monoclinic hafnium oxide (space group P21/c, #14), La_Hf–C_O pair, charge +3, at a 3-fold site of O, C1 symmetry, local vibrational mode: the 2nd highest of 3, mainly a stretch of O-C
functional: r²SCAN
fraction of the mode's kinetic energy localized on the defect's C atom: 0.67
normalized kinetic energy distribution (KED) weight in the mode for a neighboring O atom 1.32 Å away from the defect's C: 0.28
normalized kinetic energy distribution (KED) weight in the mode for a neighboring O atom 1.30 Å away from the defect's C: 0.03

GaN (gallium nitride), Be_i–Be_Ga pair, charge +1, Cs symmetry, local vibrational mode: the 10th highest of 10, shared by the defect's Be and Be, in a phonon gap
functional: r²SCAN
mode kinetic energy fraction on the defect Be with the longer nearest-neighbor Be–N distance: 0.34
proportion of the vibrational mode's kinetic energy carried by the defect Be with the smaller separation from its closest N: 0.29
fraction of the mode's kinetic energy on a Ga atom 2.41 Å from the defect's Be atom (larger fraction of 2 such atoms): 0.05
KE(N)/KE(mode) for N at 1.77 Å from defect Be (higher ratio of 2 such atoms): 0.04
mode KE fraction on one Ga at 2.41 Å from defect Be (lower of 2 values): 0.04
KE(N)/KE(mode) for N at 1.77 Å from defect Be (lower ratio of 2 such atoms): 0.04

HfZrO4 (HZO) (space group Pc, #7), Si_Hf–C_O pair, polar orthorhombic phase, Hf and Zr in alternate (001) planes, charge -2, at a 4-fold site of O, C1 symmetry, local vibrational mode: the 2nd highest of 3
functional: r²SCAN
remark: the structure may be metastable in r2SCAN
normalized kinetic energy distribution (KED) weight in the mode for a neighboring O atom 1.68 Å away from the defect's Si: 0.32
normalized kinetic energy distribution (KED) weight in the mode for a neighboring O atom 1.70 Å away from the defect's Si: 0.30
fraction of the mode's kinetic energy localized on the defect's Si atom: 0.17